First-principles data

formula; system; method; remark; energy relative to the average of the two neighboring charge states (positive if this form is never stable) [eV]
underdense amorphous InGaZnO4 of density 4.75 g/cm³; "O vacancy (charge +1; the missing O was bonded to 1 In, 1 Ga and 1 Zn; nearest metals In at 1.7 Å, Zn at 1.9 Å, Ga at 2.7 Å, Zn at 2.9 Å and Zn at 3.6 Å)"; HSE; "not checked against measurements; a learned potential made the glass"; 0.07
In-Ga-Zn oxide (amorphous, 1:3:2 metal atomic ratio); "O vacancy holding one H (charge 0; as H on metal; the missing O was bonded to 2 Ga and 1 Zn; nearest metals Ga at 1.6 Å, Ga at 1.9 Å, Zn at 2.2 Å, Ga at 3.2 Å and Ga at 3.3 Å)"; HSE; "not checked against measurements; a learned potential made the glass"; 0.71
In-Ga-Zn oxide (amorphous, 1:3:6 metal atomic ratio); "O vacancy (charge +1; the missing O was bonded to 1 Ga and 3 Zn; nearest metals Ga at 1.8 Å, Zn at 1.9 Å, Zn at 2.3 Å, Zn at 2.7 Å and Zn at 3.0 Å)"; HSE; "not checked against measurements; a learned potential made the glass"; 0.91
amorphous Ga2O3; "O vacancy holding one H (charge 0; as H on metal; the missing O was bonded to 3 Ga; nearest metals Ga at 1.7 Å, Ga at 1.8 Å, Ga at 2.4 Å, Ga at 3.0 Å and Ga at 3.2 Å)"; HSE; "not checked against measurements; a learned potential made the glass"; 1.54
a-GaZnO (Ga:Zn = 1:1); "O vacancy (charge +1; the missing O was bonded to 1 Ga and 2 Zn; nearest metals Ga at 1.7 Å, Zn at 2.0 Å, Zn at 2.1 Å, Zn at 2.9 Å and Zn at 3.8 Å)"; HSE; "not checked against measurements; a learned potential made the glass"; 1.41
amorphous Ga-Zn oxide (Ga:Zn = 2:1); "O vacancy (charge +1; the missing O was bonded to 2 Ga and 1 Zn; nearest metals Ga at 1.8 Å, Zn at 2.4 Å, Ga at 3.0 Å, Ga at 3.1 Å and Ga at 3.2 Å)"; HSE; "not checked against measurements; a learned potential made the glass"; 0.18